Simulation summary

We ran r²SCAN+rVV10 shifted to the HSE06 gap on monoclinic RbThS2F [No. 11] and found that its refractive index at 589 nm for light polarized along a is 1.92, its refractive index n for 589 nm light polarised normal to (001) is 2.07 and its refractive index n along [010] at λ = 589 nm is 2.22.